Calculated properties

lone V adatom on a suspended 1T-PtSe2 sheet, one layer thick, with a single Pt vacancy; HSE06+rVV10 on r2SCAN+rVV10 geometries (remark: the same calculation in r2SCAN+rVV10 missed its lab check; the top is a crossing of two electronic states); saddle-point energy for permeation relative to the free atom: -2.79 eV; energy of the penetration transition state referenced to the adatom on the pristine sheet: -0.09 eV
one Sc atom on free-standing monolayer 1T-PtSe2 with two Se vacancies, one in each face and as close as they can be; rev-vdW-DF2 on r2SCAN+rVV10 geometries (remark: the same calculation in r2SCAN+rVV10 missed its lab check; may not be converged); saddle-point energy for permeation relative to the free atom: -5.89 eV; energy of the penetration transition state referenced to the adatom on the pristine sheet: -1.66 eV